Simulation summary

WC predicts that indium(I) selenide in C2/m, No. 12 ((100) plane strained biaxially by +1.2%) has an average DOS within approximately ±0.2 eV of the Fermi level of 0.155 states/eV per atom.
DFT-r2SCAN gives LaPtGa2 in Cmmm (-3% biaxial strain in the (010) plane) an average DOS within approximately ±0.2 eV of the Fermi level of 0.482 states/eV per atom, an E(ε) − E(0) of 24.95 meV atom⁻¹ and a ⟨σ_∥⟩ (tension positive) of -6.331 GPa.
DFT-HSE06 gives ZrHf4Co in P4/mmm (+2.4% uniaxial strain along [001]) an average DOS within approximately ±0.2 eV of the Fermi level of 0.808 states/eV per atom.
rev-vdW-DF2 predicts that Zr4WMn5 in P4/mmm, No. 123 (lattice parameters set to Ti4WMn5 values) has an average DOS within approximately ±0.2 eV of the Fermi level of 0.807 states/eV per atom, a spin polarization near E_F of -13.01 % and a maximum atom-resolved spin moment of 0.351 μB.
GAM predicts that MgPd5Cd2 in I4/mmm, No. 139 (remark: doubtful: it relaxed to a cell whose proportions differ from the given one's by over 8%) has an average DOS within approximately ±0.2 eV of the Fermi level of 0.323 states/eV per atom.
DFT-PBEsol gives La5Pb4 in C2/m, No. 12 an average DOS within approximately ±0.2 eV of the Fermi level of 0.750 states/eV per atom.
DFT-PBEsol gives Al4NP2Sb in Amm2 an average DOS within approximately ±0.2 eV of the Fermi level of 0.181 states/eV per atom.
mTASK predicts that CuAl8 in I4/mmm (+2% biaxial strain in the (001) plane, other dimensions held) has an average DOS within approximately ±0.2 eV of the Fermi level of 0.282 states/eV per atom.
DFT-PBEsol predicts that Co5Ni in Cmmm, No. 65 (+1.6% strain along the [100] axis, no transverse cell relaxation) has an average DOS within approximately ±0.2 eV of the Fermi level of 1.119 states/eV per atom, a spin polarization near E_F of -73.39 %, a maximum atom-resolved spin moment of 1.698 μB, an E(ε) − E(0) of 2.730 meV atom⁻¹ and a tension-positive uniaxial stress of 4.980 GPa.
DFT-r2SCAN predicts that Na2ScMnO4 in P2/m, No. 10 has an average DOS within approximately ±0.2 eV of the Fermi level of 0.049 states/eV per atom, a spin polarization near E_F of 100 % and a maximum atom-resolved spin moment of 3.724 μB.
OFR2 predicts that Zr4BN3 in Pm-3m, No. 221 (at p = 6 GPa) has an average DOS within approximately ±0.2 eV of the Fermi level of 0.309 states/eV per atom.
optB86b-vdW predicts that Sc2Ti6N in Fm-3m, No. 225 (-1.5% [001] uniaxial strain) has an average DOS within approximately ±0.2 eV of the Fermi level of 1.277 states/eV per atom.
MS2 predicts that HfTaSnS6 in P3m1, No. 156 (lattice parameters set to HfTaSnSe6 values) has an average DOS within approximately ±0.2 eV of the Fermi level of 0.293 states/eV per atom.
r2SCAN+D3(BJ) gives TiNb2Ga3 in Cmmm (on the lattice of TiV2Ga3) an average DOS within approximately ±0.2 eV of the Fermi level of 0.324 states/eV per atom.
DFT-r2SCAN predicts that TaMoN in P4/nmm, No. 129 (-1% [001] uniaxial strain) has an average DOS within approximately ±0.2 eV of the Fermi level of 0.264 states/eV per atom, an E(ε) − E(0) of 1.847 meV atom⁻¹ and a tension-positive uniaxial stress of -4.565 GPa.
r2SCAN+rVV10 gives Fe3Ga in Pm-3n, No. 223 an average DOS within approximately ±0.2 eV of the Fermi level of 0.506 states/eV per atom, a spin polarization near E_F of -22.02 % and a maximum atom-resolved spin moment of 2.636 μB. In the lab, Fe3Ga (Fm-3m) shows an ordered moment of 2.18 μB (for Fe, 298 K, site D).
DFT-PBEsol predicts that Ba2HfNbO6 in Fm-3m, No. 225 ((111) plane strained biaxially by +3%) has an average DOS within approximately ±0.2 eV of the Fermi level of 0.234 states/eV per atom, an E(ε) − E(0) of 22.50 meV atom⁻¹ and a ⟨σ_∥⟩ (tension positive) of 8.651 GPa.
HSE06+D3(BJ) gives TaTi2S2Se4 in Cm (-0.5% biaxial strain in the (001) plane) an average DOS within approximately ±0.2 eV of the Fermi level of 0.333 states/eV per atom.
DFT-PBEsol gives CaIn in Pm-3m, No. 221 an average DOS within approximately ±0.2 eV of the Fermi level of 0.484 states/eV per atom, a mean Fermi velocity ⟨v_F⟩ of 8.797 10⁵ m/s, a Voigt–Reuss–Hill shear modulus of 20.93 GPa, a Young's modulus E in the Hill approximation of 53.07 GPa, a c11 of 48.32 GPa and a c12 of 32.98 GPa.
DFT-r2SCAN predicts that Fe3C2 in Cmcm has an average DOS within approximately ±0.2 eV of the Fermi level of 0.499 states/eV per atom, a spin polarization near E_F of -61.59 % and a maximum atom-resolved spin moment of 2.133 μB.
DFT-r2SCAN predicts that Nb5W4 in I4/mmm, No. 139 has an average DOS within approximately ±0.2 eV of the Fermi level of 0.774 states/eV per atom.
MS-PBEl predicts that hexagonal tungsten carbide in P-6m2, No. 187 (+1.5% (11-20) biaxial strain, out-of-plane dimension fixed) has an average DOS within approximately ±0.2 eV of the Fermi level of 0.138 states/eV per atom, an E(ε) − E(0) of 14.27 meV atom⁻¹ and a ⟨σ_∥⟩ (tension positive) of 14.44 GPa.
DFT-r2SCAN predicts that Pb2IrO4 in I4/mmm, No. 139 has an average DOS within approximately ±0.2 eV of the Fermi level of 0.503 states/eV per atom.
WC gives Sc4FePt in P4/mmm an average DOS within approximately ±0.2 eV of the Fermi level of 0.941 states/eV per atom.